{"formula": "gas-phase dissociation SnCl(OMe) → Sn(OMe) + Cl", "xc": "PBE0-D3(BJ)//ωB97X-D3(BJ)", "remark": "not checked against measurements", "bond dissociation energy at 0 K [eV]": 4.16}
{"formula": "gas-phase dissociative ionization e⁻ + P(OMe)3 → P(OMe)2⁺ + OCH3 + 2 e⁻", "xc": "ωB97M-V//ωB97X-D3(BJ)", "remark": "not checked against measurements", "thermochemical threshold energy at 0 K [eV]": 10.30}
{"formula": "H₂O₂* → OOH* + H* on Ir(111)", "xc": "rev-vdW-DF2", "remark": "further bonds break past the saddle", "O-H distance in the transition state (breaking bond) [Å]": 1.40, "magnitude of the transition state's imaginary frequency (rigid slab) [cm-1]": 1053, "net Bader charge on the adsorbate in the transition state [e]": -0.17, "zero-point correction to the forward barrier [eV]": -0.19}
{"formula": "CoCp2 adsorbed on bare AlN(10-10)", "case": "1.08 intact molecules per nm²", "xc": "r2SCAN+rVV10", "remark": "not checked against measurements; partly dissociated, with a bond stretched by over 18%; a dense layer's value rather than a lone molecule's; at best metastable, as a reacted form is lower in r2SCAN+rVV10", "adsorption energy (negative if bound) [eV]": -1.78}
{"formula": "amorphous In-Ga-Zn-O (In:Ga:Zn = 5:1:3)", "case": "In atom (bonded to 6 O; 3.76 Å from the defect) at interstitial H (charge -1; as H on metal; nearest metals Zn at 1.7 Å, In at 2.0 Å, In at 3.0 Å, Zn at 3.1 Å and In at 3.5 Å)", "xc": "r2SCAN", "remark": "such values missed their lab check, which had only other elements; a learned potential made the glass; usually not the lowest form at this charge", "quadrupole coupling C_Q of ¹¹⁵In [MHz]": 217, "field-gradient asymmetry η": 0.84}
{"formula": "1T-HfS₂", "case": "arsenic substitutional on hafnium", "xc": "DD-RSH-CAM", "distance from the As atom to its nearest neighbour, S (charge 0) [Å]": 2.44, "displacement of the As atom from the lattice site (charge 0) [Å]": 0.01, "distance from the As atom to its nearest neighbour, S (charge -1) [Å]": 2.50, "displacement of the As atom from the lattice site (charge -1) [Å]": 0.01}
{"formula": "Si", "sg": "Fd-3m", "case": "cleavage through a sheet of S on Si sites in the (111) plane, 1.95 S per nm² or 1 per 4 primitive cells of the plane, neutral cell, cut between atomic planes 2.36 Å apart", "xc": "r2SCAN", "rigid separation energy (at a rigid opening of 0.25 Å) [J/m²]": 0.274, "rigid separation energy (at a rigid opening of 0.45 Å) [J/m²]": 0.693, "rigid separation energy (at a rigid opening of 0.54 Å) [J/m²]": 0.897, "rigid separation energy (at a rigid opening of 0.65 Å) [J/m²]": 1.146, "rigid separation energy (at a rigid opening of 0.9 Å) [J/m²]": 1.677, "rigid separation energy (at a rigid opening of 1.4 Å) [J/m²]": 2.463}
{"formula": "CsCl-type NiAl(110) / Si-terminated fluorite NiSi2(111) junction", "case": "stacking from bottom to top, 12:11 coincidence cell, strain ≤ 1.8%, close-packed rows rotated by 6° from one crystal to the next", "xc": "RPBE", "remark": "the same calculation in r2SCAN missed its lab check; an idealized interface", "work of adhesion (between the lower NiAl and the upper NiSi2) [J/m²]": 1.61}